Computed values

[HSE06 (on a learned potential's structures, which DFT didn't relax again where its forces were small, with any size correction from that potential's own relaxations, and in HSE06's lattice)] TaLiTeO6 [No. 146], ion: Li, by: vacancy, directions: 1: V_Li hopping barrier E_mig for the easiest percolating pathway at the HSE06 level = 1.223 eV